Simulation summary

According to DFT-HSE06, monoclinic RhAgBr4 (C2/m) has a calculated E_g of 1.4 eV.